DFT results

With PBEsol+DMFT, we obtain for orthorhombic CrB4 (Pnnm) a maximum dynamically screened moment of a d shell in the paramagnetic state of 0.068 μ_B, a maximum equal-time d-shell moment of 1.768 μ_B and a quasiparticle mass enhancement of 1.108. With hybrid DFT (HSE06), we obtain for Y substituting for Sn in ZnSnSb2 (I-42d) (25% Y) a computed maximum gap around the Fermi energy of 0.399 eV and a computed energy of the lowest unoccupied state relative to the highest occupied state of 0.000 eV. In experiments on undoped ZnSnSb2 (chalcopyrite, I-42d), the band gap is 0.4 eV. Calculations on a neutral vacancy on the Nb sublattice (V_{Nb}) (next to 14 Nb) in tetragonal InNb5 (P4/mmm) (24-atom cell) with hybrid DFT (HSE06) yield a DOS near EF (about ±0.4 eV) of 0.726 states/eV per atom. Calculations on the monoclinic Ga5InN6(100) surface (C2) (4.9 Å film) with DFT (r2SCAN) yield an E_vac − E_VBM of 5.8 eV. Calculations on a Fe-for-Rh substitution (Fe_{Rh}) in tetragonal Cu3RhMg4 (P4/mmm) (1 in 4) with DFT (r2SCAN) yield a length of lattice vector a of 4.376 Å, a c-axis lattice parameter of 6.317 Å, an average distance from the dopant site to its 8 nearest neighbors of 2.726 Å and a ΔV_atom/V_atom of 0.574 %. With DFT (PBEsol), we obtain for the (100) surface of Ba3Pd2Ga2 (Immm) (4.3 Å film) a surface energy σ of 0.6 J m-2. Calculations on Sn substituting for As (next to 4 In) in In6GaP4As3 (Cm) (1 in 9) with DFT (LDA) (remark: doubtful: it includes the strain energy of another functional's geometry) yield a substitution energy of 1.4 eV. Calculations on the (010) surface of Ca2YAu3 (Cmmm) (22.8 Å film) with DFT (PBEsol) yield a surface energy σ of 0.7 J m-2. With hybrid DFT (HSE06), we obtain for the tetragonal AlAgSe2(101) surface (P42/m) (8.6 Å film) an E_vac − E_VBM of 6.5 eV. With DFT (PBEsol), we obtain for a neutral vacancy on the La sublattice (V_{La}) in monoclinic TaZrLaN3 (P21/m) (24-atom cell, from the pure elements) an energy of formation of 4.1 eV. Calculations on the (001) surface of GaAl2PAs2 (Immm) (11.3 Å film) with hybrid DFT (HSE06) yield a DOS near EF (about ±0.2 eV) of 0.145 states/eV per atom. With BEEF-vdW, we obtain for a neutral P vacancy (site 2 of 6) in In3AlNP3 (R3m) (48-atom cell) a computed energy of the lowest unoccupied state relative to the highest occupied state of 0.000 eV. Calculations on the (100) surface of MgAg2GeTe4 (I-42m) (9.5 Å film) with hybrid DFT (HSE06) yield a computed smallest direct gap of 0.958 eV. Calculations on neutral Al on the Sc site (Al_{Sc}) (site 4 of 4) in orthorhombic ordered Sc0.875Al0.125N (Pmmm) (32-atom cell) with DD-PBE0 yield a computed maximum gap around the Fermi energy of 0.953 eV and a computed energy of the lowest unoccupied state relative to the highest occupied state of 0.953 eV. With r2SCAN+rVV10, we obtain for a neutral P-on-Zn antisite in Ca2AgZn2P3 (P63/mmc) (48-atom cell, from the pure elements) (remark: doubtful: it includes the strain energy of another functional's geometry) an energy of formation of 2.6 eV. Calculations on a Ti-for-Ga substitution (Ti_{Ga}) in wurtzite GaN (P63mc) (1 in 24) with DFT (PBEsol) yield a substitution energy of -0.4 eV. Calculations on a freestanding sheet of monoclinic ZnSnS2 (Cm) (1 layer) with r2SCAN+D3(BJ) yield a computed smallest direct gap of 2.733 eV. Calculations on cubic Hg4Po3Te (Pm-3m) with DFT (r2SCAN) yield a volumetric mass density of 10.79 g cm⁻³, a mean NN distance of 3.106 Å, a length of lattice vector a of 6.211 Å, an average distance between Po and its 6 nearest neighbours of 3.106 Å and an average distance between Te and its 6 nearest neighbours of 3.106 Å. Calculations on a neutral vacancy on the P sublattice (V_{P}) in rhombohedral Ga4N3P (R3m) (32-atom cell) with rev-vdW-DF2 yield a DOS near EF (about ±0.4 eV) of 0.137 states/eV per atom. With r2SCAN+D3(BJ), we obtain for the tetragonal Rb4OBr2(100) surface (I4/mmm) (13.5 Å film) an E_vac − E_VBM of 2.2 eV. Calculations on monoclinic Pd3PtAs (C2/m) with hybrid DFT (HSE06) (remark: doubtful: it includes the strain energy of another functional's geometry) yield a heat of formation of -0.4 eV per atom. Calculations on hexagonal Pb2RhSc3Y3 (P-62m) with PET-OMAD-S (machine-learned potential) yield a C44 of 43.18 GPa, a highest phonon frequency at q = 0 for the cell used in the calculation of 226.2 cm^-1, a Poisson's ratio (Voigt–Reuss–Hill average) of 0.300, a polycrystalline longitudinal sound velocity of 3.872 km/s, an aggregate shear-wave velocity VS of 2.070 km/s and a Debye temperature derived from elastic moduli of 236.4 K. Calculations on neutral S on the Hf site (S_{Hf}) in a sheet of TiHf2S6 (36-atom cell, from the pure elements) with DFT (r2SCAN) yield an energy of formation of 6.8 eV. Calculations on tetragonal SnAgMg (I4/mmm) with N12 (remark: doubtful) yield a DOS near EF (about ±0.2 eV) of 0.362 states/eV per atom. Calculations on a (001) slab of InAg5Au6 (about 12 Å thick ({110} on the underlying tetragonal axes)) with hybrid DFT (HSE06) yield a computed energy band gap of 0.0 eV. With vdW-DF-cx, we obtain for monoclinic SiSSe (P21/c) a computed smallest direct gap of 2.913 eV. With r2SCAN+rVV10, we obtain for a neutral vacancy on the As sublattice (V_{As}) (site 3 of 3) in monoclinic Ga2In5P4As3 (Cm) (42-atom cell) (remark: doubtful: the moment doesn't fit the electron count, so bands are partly filled on this k-mesh) a cell spin magnetic moment of 0.875 μ_B and a maximum site-projected spin moment of 0.098 μ_B. With DFT (PBEsol), we obtain for rhombohedral PbLiNaGeCl6 (R3) a bulk elastic modulus of 16 GPa. Calculations on tetragonal Ga4AuPt3Y2 (P-4m2) with AM05 yield a DOS near EF (about ±0.4 eV) of 0.531 states/eV per atom. With HSEsol, we obtain for the orthorhombic AlVF5(001) surface (Immm) (11.3 Å film) an E_vac − E_VBM of 7.2 eV. With PET-OMat-S (machine-learned potential), we obtain for the monoclinic TiMn2S4(010) surface (Cm) (4.8 Å film) a surface energy σ of 0.6 J m-2. With hybrid DFT (HSE06), we obtain for cubic AlWNbTi (F-43m) a DOS near EF (about ±0.4 eV) of 0.361 states/eV per atom.